Crystal & Space group & Method & Remark & Result \\
\hline
Ba4FeO8Ru & Cmmm, no. 65 & r2SCAN+U and HSE06 & - & low-frequency dielectric constant 28.6 \\
BiMg2CrO6 & Cmcm & r2SCAN+U & has imaginary modes; may be too low, without LO-TO splitting & high-frequency edge of the phonon DOS 972 cm^-1 \\